DFT results

α-cristobalite SiO2(101) with 4.9 single silanols per nm², etch step (*O)3Ge(OH) + HF(g) → (*O)3GeF + H2O(g) (HF replacing OH; Ge in place of the reacting Si atom), 1.63 nm² cell by r2SCAN+rVV10 => E_HOMO (slab, before reaction, vs. vacuum) -8.33 eV, slab LUMO energy vs. vacuum before the reaction step -1.97 eV, change in surface-normal dipole per cell at the TS vs. the pre-reaction surface (outward positive) 0.12 e Å
H-covered Si(111) at 15.6 H atoms/nm², starting from the clean (2×2) reconstruction with adatoms and rest atoms, A = 1.53 nm² per surface cell by HSE06//r2SCAN+rVV10 (remark: a rebuilt layer, which a real surface needn't reach; r2SCAN+rVV10 missed its lab check on level shifts) => highest occupied state of the slab relative to the vacuum level -5.24 eV, conduction band minimum of the slab relative to vacuum -3.51 eV